Within PBEsol+U, orthorhombic CaVO3 (Pnma) is found to have a maximum polar LO phonon wavenumber of 718 cm^-1. Sr5BaO6 (No. 12) was studied in DFT-r2SCAN, where its maximum polar LO phonon wavenumber equals 463 cm^-1. Within DFT-r2SCAN, Al4BaS7 (No. 31) is found to have a maximum polar LO phonon wavenumber of 554 cm^-1. Within r2SCAN+U and PBEsol+U, CoZnSr3O6 (No. 15) is found to have a maximum polar LO phonon wavenumber of 609 cm^-1.